Task: estimate the HSE06 ΔSCF on r2SCAN+rVV10 geometries result for a C atom (in C3H7O; bonded to 3 H and C; one of 2 alike) of reacted iPrOH (split into C3H7O (on Hf) and H (on O)) on bare monoclinic HfO2(001) (coverage 0.95 per nm²) (remark: its lab check passed, but had no case like this; the surface is metastable, as it has a lower form; other products may be lower).
Answer: C 1s core ionization energy (relative to the vacuum level of the surface with no adsorbate, calibrated using one experimental peak) 290.03 eV

Q: What does PBEsol ΔSCF on r2SCAN+rVV10 geometries give for a C atom (in C2H4O; bonded to 3 H and C) of reacted MeCHO (turned into C3H7O (with CH3 from the slab, on Si)) on a-SiO2 capped with 2.1 trimethylsiloxy and 2.1 OH groups per nm² (areal coverage of 0.69 per square nanometer) (remark: its lab check passed, but had no case like this; one small patch, and a learned potential made the glass; the surface is metastable, as it has a lower form; other products may be lower)?
A: The C 1s core ionization energy (relative to the vacuum level of the surface with no adsorbate, calibrated using one experimental peak) is 289.74 eV.